Calculated properties

According to r²SCAN+rVV10, a (101)-oriented VF₅ surface (Pnma, #62) (outermost layer 3 F, subsurface V (out of VF), 2 F, 2 F, F (out of VF), VF₂ and F, from the bulk band edges) has a valence band maximum below the vacuum level of 10.48 eV.

According to r2SCAN, a (110)-oriented Mg₂Sr₆N surface (Fm-3m, #225) (outermost layer 2 Sr, subsurface Sr₂Mg₂N) has a mean tensile surface stress (τ_11 + τ_22)/2 of 0.1 N/m.

At the r²SCAN+rVV10 with HSE06 band edges level, a vacancy on the Ba sublattice (V_Ba) in Bi₂ZnBa₂ (Ibam, #72) (at the chemical potential limit most favorable to the defect) shows a defect formation enthalpy with the Fermi energy at midgap of 1.18 eV.

According to r²SCAN with HSE06 band edges, a vacancy on the Ge sublattice (V_Ge) in kesterite ZnCu₂GeS₄ (remark: further charges may be stable) has a number of unpaired electrons in the +2 charge state of 0.00, a number of unpaired electrons in the +1 charge state of 1, a number of unpaired electrons in the 0 charge state of 0.00, a number of unpaired electrons in the -2 charge state of 2 and a number of unpaired electrons in the -3 charge state of 1.

At the r2SCAN level, the (01-1) surface of La4Cu6MnS10 (P-1) (ending in Cu over S, from the bulk band edges) shows a CBM depth below vacuum of 3.04 eV.

According to r²SCAN+rVV10 with HSE06 band edges, substitutional Cr on the Mg site (Cr_Mg) in CdHgMg₂Se₄ (I-42m, #121) has a zero-phonon line (ZPL) for electron capture at q = +1 of 1.00 eV, a relaxation energy E_rel (electron capture, initial charge +1) of 0.38 eV, an avg. phonon energy (e⁻ capture at q = +1) of 22 meV, a lower-bound Huang-Rhys factor for capture of an electron by the defect with charge +1 of 17.2, a classical electron capture barrier ΔE_b (initial charge +1) of 0.26 eV and an emission peak energy for radiative electron capture in charge state +1 of 0.62 eV.

According to r2SCAN, a (10-11)-oriented CuCaP surface (P6₃/mmc, #194) (outermost layer half a layer of Ca, subsurface Cu) has a surface energy per unit area of 1.08 J m⁻².

According to r2SCAN, the (10-10) surface of YScO3 (P63cm) (ending in O over YScO, O and YScO3) has a height of occupied surface states above the valence-band maximum (VBM) of 0.21 eV and a mean tensile surface stress (τ_11 + τ_22)/2 of 1.0 N/m.

According to HSE06, a (001)-oriented Ca₂NaIO₆ surface (P2₁/c, #14) (outermost layer Ca, subsurface O, from the bulk band edges) has a CBM depth below vacuum of 0.74 eV.

At the HSE06 level, Ga interstitial migration in CaF₂ (Fm-3m, #225) (fluorite-type, q=+1) shows a ΔE_m for 3D migration of 1.70 eV.

According to r²SCAN+rVV10, BiLiP₂S₆ (P-1, #2) has a formation energy per atom of -0.57 eV/atom.

At the r²SCAN+U level, a (010)-oriented V₄OF₁₁ surface (P1, #1) (outermost layer 2 F, subsurface V₂OF, from the bulk band edges) shows a valence band maximum below the vacuum level of 7.55 eV.

According to r2SCAN, a dilute P impurity in Sc₅Ge₄ (Pnma, #62) (remark: it replaces Ge) has a ΔH_sol at saturation of 0.09 eV and a volume change of -0.9 Å³ per solute atom.

At the r²SCAN with HSE06 band edges level, substitutional Dy on the La site (Dy_La) in t-VLaO₄ (at the chemical potential limit most favorable to the defect) shows a defect formation enthalpy with the Fermi energy at midgap of 0.38 eV.

According to r²SCAN+U, a (221)-oriented VLa₃O₆ surface (Cmc2₁, #36) (outermost layer O, subsurface O and O, from the bulk band edges) has a valence band maximum below the vacuum level of 3.21 eV.

According to HSE06, the (110) surface of Ir3Si7 (Im-3m) (ending in half a plane of Si over IrSi, from the bulk band edges) has a CBM depth below vacuum of 3.95 eV.